Crystal & Symmetry & Case & Method & Remark & EA [eV] \\
\hline
rutile germanium oxide & P4_2/mnm & (100) slab, slab thickness = 8.9 Å & HSE06@PBE & - & 5.75 \\
In3GaPAs3 & Cm & (010) surface, 6.3 Å film & PBEsol+D3 & - & 4.52 \\
LuInI6 & C2 & sheet, 2 layers & HSE06+D3 & - & 4.38 \\
BeCd2SeTe2 & Imm2 & (010) slab, slab thickness = 4.3 Å & TASK & - & 2.00 \\
BaSnNb2O8 & C2/m & (100) slab, slab thickness = 4.5 Å & vdW-DF3-opt2 & - & 4.36 \\
Cd2Hg2SSe3 & P3m1 & (11-20) slab, slab thickness = 10.7 Å & MS-PBEl & - & 4.41 \\
ordered PbSe0.5Te0.5 & P4/nmm & (101) slab, slab thickness = 8.4 Å & PBEsol & - & 3.98 \\
Co2P2O7 & C2/m & (110) surface, 15.0 Å film & HSE06 & - & 3.30 \\
BaMgS2 & Pnma & (100) slab, slab thickness = 14.3 Å & r2SCAN+SOC & - & 3.67 \\
Al2BP2As & I-4m2 & (100) slab, slab thickness = 3.6 Å & optB86b-vdW & - & 3.56 \\
Sn2ZnO3 & Pmmn & two-dimensional (2D) nanosheet, 2 layers thick & LDA & - & 3.30 \\
ordered AlP0.6Sb0.4 & Imm2 & (100) slab, slab thickness = 4.1 Å & HISS & - & 3.49 \\
PbCdZn2Se4 & I-4 & (100) slab, slab thickness = 9.2 Å & HISS & - & 3.26 \\
ZrSn2S2Se4 & Cm & two-dimensional (2D) nanosheet, 1 layer thick & HSE12s & doubtful & 5.50 \\
Cd2HgS3 & Cmc2_1 & (010) slab, slab thickness = 7.2 Å & r2SCAN & - & 4.41 \\
InAlAsSb & R3m & (11-20) surface, 8.6 Å film & HSE06 & - & 3.79 \\
Pb2CdS3 & Imm2 & (100) slab, slab thickness = 4.2 Å & rev-vdW-DF2 & - & 3.60 \\
tantalum mononitride & I4_1md & (110) slab, slab thickness = 5.1 Å & HSE06 & - & 2.52 \\
LaHS2 & P2_1/m & (100) slab, slab thickness = 15.6 Å & HSEsol & - & 2.72 \\
AgZnAsO4 & I-4 & (100) slab, slab thickness = 7.5 Å & HISS+SOC & - & 4.61 \\
RhPoBr & - & neutral Rh vacancy (V_Rh) in a sheet, 36 atoms/cell & HSE06 & - & 4.47 \\
hexagonal tripotassium bismuthide & P6_3/mmc & (0001) slab, slab thickness = 16.3 Å & r2SCAN+SOC & - & 1.96 \\
orthorhombic potassium cyanide & Pmmn & (001) slab, slab thickness = 10.5 Å & LDA & - & 2.05 \\
silver tetrathioarsenate & I-42m & (100) slab, slab thickness = 11.3 Å & LDA & - & 4.93 \\
FrNa2AsS4 & I-42m & (100) slab, slab thickness = 10.8 Å & HSE06 & - & 2.87 \\
actinium oxybromide & P4/nmm & (100) slab, slab thickness = 10.7 Å & HSE12 & - & 1.31 \\
Ba4SbTe2Br & I4/mmm & (100) slab, slab thickness = 3.4 Å & PBEsol & - & 2.19 \\
RbLiTeCl6 & P312 & (11-20) slab, slab thickness = 6.6 Å & HSE12s & - & 4.65 \\
Ag2HgSiSe4 & I-42m & (100) slab, slab thickness = 14.6 Å & WC & - & 5.10 \\
KZnP & P-6m2 & (11-20) slab, slab thickness = 12.1 Å & HSE06 & - & 2.09 \\
TlCO2H & - & (001) surface slab, ≈9 Å thick, O → S substitution at the outermost O sites & PBEsol & - & 3.70 \\
ordered Mg0.5Zn0.5O & Pmma & (100) slab, slab thickness = 19.1 Å & HSE06 & - & 2.02 \\